DFT results

[PBE+U] Cr₄NaF₁₃ [I4̄, No. 82]: lattice parameter along the a axis = 9.135 angstrom, unit-cell parameter c = 4.976 angstrom
[hybrid DFT (HSE06)] tetragonal lead titanium oxide [P4mm, No. 99]: calculated bandgap = 3.00 eV
[DFT (PBEsol)] FeMoB₂ [Pmc2₁, No. 26], -2% biaxial strain in the (100) plane: average volume per atom = 8.9 A^3/atom
[MACE-MPA-0 (machine-learned potential)] Ti₃Hf₄N₇ [R3̄m, No. 166], +3% uniaxial strain along [0001]: energy difference ΔE with respect to the unstrained lattice = 9.496 meV per atom, uniaxial stress σ (positive in tension) = 9.398 GPa
[DFT (PBEsol)] MoWN₂ [P3m1, No. 156], +1.5% shear strain between [1-100] and [11-20]: electronic DOS in a window of about ±0.4 eV centered on the Fermi energy = 0.383 states/eV per atom, energy difference ΔE with respect to the unstrained lattice = 1.469 meV per atom, τ = 3.149 GPa
[DFT (PBE)] LiSbS2 [P-3m1]: second-order elastic constant C13 = 15.36 GPa, second-order elastic constant C33 = 75.18 GPa, second-order elastic constant C44 = 14.39 GPa, Poisson's ratio (Voigt–Reuss–Hill average) = 0.277, vL (polycrystal) = 4.342 km/s, vt (polycrystal) = 2.410 km/s
[PBE+D3(BJ)] Al₂LuLaO₆ [R32, No. 155], +2% biaxial strain in the (0001) plane: electron band mass = 0.41 mₑ
[revPBE] tungsten(IV) selenide, sheet: electron affinity (EA) = 3.51 eV
[HSE06@PBE] Sn₄Se₅S₃ [Cm, No. 8], +1% uniaxial strain along [100]: calculated bandgap = 1.01 eV
[DFT (PBEsol)] zirconium monophosphide [P6₃/mmc, No. 194], on the lattice of ZrAs (remark: without LO-TO splitting): highest-frequency Γ mode without LO–TO splitting = 342 cm^-1
[WC] ScInAl2N4 [P2/m] (remark: doubtful): directionally averaged hole effective mass (harmonic mean) = 0.540 mₑ
[PBE+D3(BJ)] titanium(IV) sulfide [P3̄m1, No. 164]: lowest optical phonon frequency at Γ (imaginary shown as negative) = 165.2 cm^-1